First-principles data

[r2SCAN with HSE06 band edges] BeGeN2 [#33], substitutional Cr on the Ge site, in equilibrium with the phases into which the crystal would decompose: E_f(q = +2, EF = E_VBM) = -0.54 eV, E_f(q = +1, EF = E_VBM) = 0.02 eV
[r2SCAN with HSE06 band edges] WY2O6 [#19], substitutional Nb on the W site, in the growth that favours it most: E_f(q = 0, EF = E_VBM) = 1.90 eV, E_f(q = -1, EF = E_VBM) = 3.14 eV
[r2SCAN with HSE06 band edges] ZrHfO4 [#4], Zr vacancy, in the growth that favours it most: E_f(q = +1, EF = E_VBM) = 5.74 eV, E_f(q = 0, EF = E_VBM) = 6.79 eV, E_f(q = -1, EF = E_VBM) = 8.15 eV, E_f(q = -2, EF = E_VBM) = 9.87 eV, E_f(q = -3, EF = E_VBM) = 11.60 eV, E_f(q = -4, EF = E_VBM) = 13.45 eV
[r2SCAN with HSE06 band edges] double perovskite Ba2YSbO6 [Fm-3m], Ba on Y's site, in the growth that favours it most (remark: further charges may be stable): E_f(q = -1, EF = E_VBM) = 3.21 eV
[r2SCAN with HSE06 band edges] γ-Sn3N4, substitutional S on the N site, in equilibrium with the phases into which the crystal would decompose (remark: further charges may be stable): E_f(q = +1, EF = E_VBM) = -0.20 eV
[r2SCAN with HSE06 band edges] AgAlO2 [Pna21], interstitial Ag, in equilibrium with the phases into which the crystal would decompose: E_f(q = +2, EF = E_VBM) = 0.81 eV, E_f(q = +1, EF = E_VBM) = 0.41 eV
[r2SCAN with HSE06 band edges] rock-salt CdO, interstitial Cd, in the growth that favours it most (remark: further charges may be stable): E_f(q = +2, EF = E_VBM) = 0.50 eV, E_f(q = +1, EF = E_VBM) = 1.37 eV, E_f(q = 0, EF = E_VBM) = 2.26 eV
[r2SCAN with HSE06 band edges] Ca4TiN4 [P-1], interstitial N, in the growth that favours it most: E_f(q = +3, EF = E_VBM) = 1.13 eV, E_f(q = +2, EF = E_VBM) = 0.52 eV
[r2SCAN with HSE06 band edges] VK3O3S [#11], substitutional Si on the vanadium site, in the growth that favours it most: E_f(q = 0, EF = E_VBM) = 2.02 eV
[r2SCAN with HSE06 band edges] TiSrO3 [#167], substitutional Co on the Ti site, in the growth that favours it most (remark: further charges may be stable; By its imaginary polar vibration the perfect crystal would distort at 0 K, and these numbers are for the undistorted form): E_f(q = +3, EF = E_VBM) = -0.98 eV, E_f(q = +2, EF = E_VBM) = -1.22 eV, E_f(q = +1, EF = E_VBM) = -0.43 eV
[r2SCAN with HSE06 band edges] Ca2LaNbO6 [Pc], Ca on La's site, in the growth that favours it most: E_f(q = 0, EF = E_VBM) = 1.21 eV, E_f(q = -1, EF = E_VBM) = 2.27 eV
[r2SCAN with HSE06 band edges] Li6HoB3O9 [#14], Ho-on-Li antisite, site 4e at 0.43 0.0 0.32, in the growth that favours it most (remark: further charges may be stable): E_f(q = +1, EF = E_VBM) = -0.47 eV
[r2SCAN with HSE06 band edges] TiZr4Pb5O15 [#8], Pb-on-Zr antisite, site 2a at 0.45 0 0.11, in the growth that favours it most: E_f(q = 0, EF = E_VBM) = 0.76 eV
[r2SCAN with HSE06 band edges] Zr3Ca2O8 [#12], substitutional vanadium on the Zr site, site 4h at 0 0.26 0.5, in the growth that favours it most: E_f(q = +1, EF = E_VBM) = -2.57 eV, E_f(q = 0, EF = E_VBM) = 0.31 eV, E_f(q = -1, EF = E_VBM) = 4.00 eV, E_f(q = -2, EF = E_VBM) = 8.67 eV
[r2SCAN with HSE06 band edges] NaLi3SiO4 [I41/a], Al on Si's site, in the growth that favours it most (remark: further charges may be stable): E_f(q = 0, EF = E_VBM) = 0.81 eV
[r2SCAN with HSE06 band edges] LiAuF4 [C2/c], Cl on F's site, site 8f at 0.13 0.34 0.18, in the growth that favours it most: E_f(q = +1, EF = E_VBM) = -0.14 eV
[r2SCAN with HSE06 band edges] langasite-type SnGa5La3O14, substitutional Al on the Sn site, in the growth that favours it most (remark: further charges may be stable; By its imaginary polar vibration the perfect crystal would distort at 0 K, and these numbers are for the undistorted form): E_f(q = 0, EF = E_VBM) = 1.79 eV
[r2SCAN with HSE06 band edges] WSrBa2O6 [#148], substitutional N on the O site, in the growth that favours it most: E_f(q = +1, EF = E_VBM) = -0.17 eV
[r2SCAN with HSE06 band edges] Cd2OSe [#122], substitutional Ce on the Cd site, in the growth that favours it most (remark: further charges may be stable): E_f(q = +2, EF = E_VBM) = -0.07 eV, E_f(q = +1, EF = E_VBM) = 0.36 eV
[r2SCAN+rVV10 with HSE06 band edges] MgHgTe2 [I-42d], Gd on Hg's site, in the growth that favours it most (remark: further charges may be stable): E_f(q = +1, EF = E_VBM) = 0.30 eV, E_f(q = -1, EF = E_VBM) = 3.46 eV
[r2SCAN with HSE06 band edges] La3BO3N2 [#62], substitutional C on the N site, site 4c at 0.24 0.25 0.3, in the growth that favours it most: E_f(q = +2, EF = E_VBM) = -0.08 eV
[r2SCAN with HSE06 band edges] 4H-AlN [P63mc], Co on Al's site, site 2b at 1/3 2/3 0.25, in the growth that favours it most: E_f(q = +2, EF = E_VBM) = 0.53 eV
[r2SCAN with HSE06 band edges] chalcopyrite CuInS2 [I-42d], Mn on Cu's site, in the growth that favours it most (remark: further charges may be stable): E_f(q = +1, EF = E_VBM) = -0.55 eV
[r2SCAN with HSE06 band edges] V3Ba5O12F [#176], substitutional Pm on the Ba site, site 4f at 1/3 2/3 0.0, in the growth that favours it most (remark: further charges may be stable): E_f(q = +1, EF = E_VBM) = -3.51 eV, E_f(q = 0, EF = E_VBM) = 1.35 eV